DFT results

GAM predicts that Ge₄TaZr₅ (P4/m, no. 83) (-1% (001) biaxial strain) has a total energy per atom referenced to zero strain of 3.629 meV per atom and a direction-averaged in-plane stress σip (positive for tension) of -2.916 GPa.